Computed values

compound	space group	case	functional	remark	result
NaAg2BiBr6	R3, No. 146	substitutional Ca on the Na site, 1 in 4	r2SCAN+D3(BJ)-ATM	-	total spin magnetic moment of the cell 1 Bohr magnetons; maximum local spin moment 0.150 Bohr magnetons
Ba6Sr2Pd	Fm-3m, No. 225	neutral vacant Sr site, 36-atom cell	HSE06	doubtful	total spin magnetic moment of the cell 2 Bohr magnetons
NbCl3I	C2/m, No. 12	substitutional Te on the Cl site (2-fold site), 1 in 18	r2SCAN+D3(BJ)	-	total spin magnetic moment of the cell 0.999 Bohr magnetons; maximum local spin moment 0.473 Bohr magnetons
geikielite (MgTiO3)	R-3, No. 148	substitutional Cu on the Ti site, 7.14% Cu	r2SCAN	-	total spin magnetic moment of the cell 1 Bohr magnetons; maximum local spin moment 0.553 Bohr magnetons
Ta2O5	Cmmm	C substituting for O (site 1 of 3), 1 in 20	v2-sregTM	-	total spin magnetic moment of the cell 2.008 Bohr magnetons; maximum local spin moment 0.704 Bohr magnetons
Ca2Nb2O7	Fd-3m, No. 227	substitutional Cr on the Nb site, 1 in 8	HSE06	-	total spin magnetic moment of the cell 1 Bohr magnetons
GeO	Pca21, No. 29	substitutional H on the O site, 1 in 16	rVV10	-	total spin magnetic moment of the cell 1 Bohr magnetons; maximum local spin moment 0.121 Bohr magnetons
K6MnTe4	P63mc	Fe substituting for Mn, 1 in 4	r2SCAN	-	total spin magnetic moment of the cell 19 Bohr magnetons; maximum local spin moment 4.519 Bohr magnetons
Pt3In7	Im-3m	Mn substituting for Pt, 1 in 12	r2SCAN+rVV10	doubtful	total spin magnetic moment of the cell 3.435 Bohr magnetons
Ba2LaRuO6	R-3	neutral O vacancy, 30-atom cell	PBEsol	not the ground state	total spin magnetic moment of the cell 7 Bohr magnetons; maximum local spin moment 1.424 Bohr magnetons
Ca3SbBr3	Pm-3m	neutral Ca vacancy, 28-atom cell	PBEsol	doubtful: the moment doesn't fit the electron count, so bands are partly filled on this k-mesh	total spin magnetic moment of the cell 0.831 Bohr magnetons; maximum local spin moment 0.107 Bohr magnetons
Cu2ZnSiS4	Pmn21	As substituting for Si, 1 in 4	PBEsol	doubtful: the moment doesn't fit the electron count, so bands are partly filled on this k-mesh	total spin magnetic moment of the cell 0.712 Bohr magnetons; maximum local spin moment 0.084 Bohr magnetons
HfS3	P21/m, No. 11	substitutional vanadium on the Hf site, 1 in 8	r2SCAN+D3(BJ)-ATM	-	total spin magnetic moment of the cell 1 Bohr magnetons; maximum local spin moment 1.222 Bohr magnetons
CuI2O6	P21, No. 4	substitutional Cr on the Cu site, 1 in 4	r2SCAN+rVV10	-	total spin magnetic moment of the cell 5 Bohr magnetons; maximum local spin moment 2.543 Bohr magnetons
CaCuF5	C2/c, No. 15	substitutional O on the F site (site 1 of 3), 10% O	LDA	not the ground state; doubtful	total spin magnetic moment of the cell 0.000 Bohr magnetons; maximum local spin moment 0.000 Bohr magnetons
CsB3H3	Fm-3m	neutral Cs vacancy, 28-atom cell	r2SCAN+D3(BJ)	-	total spin magnetic moment of the cell 1 Bohr magnetons; maximum local spin moment 0.090 Bohr magnetons